Simulation summary

According to PBE+D3(BJ), a 2D slab of AgP$_{2}$VSe$_{6}$ (C2) (1 layer) (remark: doubtful: the gap is so narrow that the bands may be crossed or inverted) has a theoretical band gap of 0.1 eV. According to DFT (LDA), the V$_{Si}$ (q = 0) defect in Hf$_{2}$Si (I4/mcm) (24-atom cell) has a density of states within about 0.4 eV of the Fermi level of 0.544 states/eV per atom. At the DFT-r2SCAN level, the Hf$_{Mo}$ defect (site 1 of 2) in TaNbMo$_{2}$P$_{4}$ (Amm2) (1 in 6) shows a lattice constant a of 3.304 Å, a lattice constant b of 6.523 Å, a lattice constant c of 11.45 Å, a mean distance from the doped site to its 6 nearest neighbours of 2.555 Å and a change in volume per atom of 1.819 %. At the DFT-PBEsol level, a (111) slab of Ir (about 11 Å thick) shows a lattice constant a of 2.707 Å, a mean distance to the nearest neighbour of 2.677 Å and a height between the outermost atoms of 8.748 Å.